BaGeO6SrZr (F-43m, #216), K substituting for Ba (K(Ba)), 1-in-4 replacement by r²SCAN -> substitution energy E_sub 4.56 eV
Cd2SeTe3Zn2 (R3m, #160) by PBE -> directionally averaged hole effective mass (harmonic mean) 0.174 mₑ
AlAs6Ga5 (R3, #146), neutral antisite As on the Ga sublattice (As(Ga)) (site 3 of 3), supercell size: 48 atoms by PBE -> mean outward relaxation of the nearest neighbours around the defect 0.124 Å, maximum displacement of a host atom from its unrelaxed position 0.129 Å
C3NbTa2(10-10) surface (P-3m1, #164), t_film = 13.7 Å by PBE -> mean nearest-neighbor separation 2.141 Å, separation of the film's two opposite outermost atomic planes 12.47 Å, shortest interatomic distance 2.010 Å